With r2SCAN meta-GGA, we obtain for AlGa3As3P (No. 160) a density of 4.608 g/cm³, a mean distance to the nearest neighbour of 2.419 Å, a lattice constant a of 3.972 Å, a lattice constant c of 38.91 Å and a mean distance from the P site to its 4 nearest neighbours of 2.402 Å.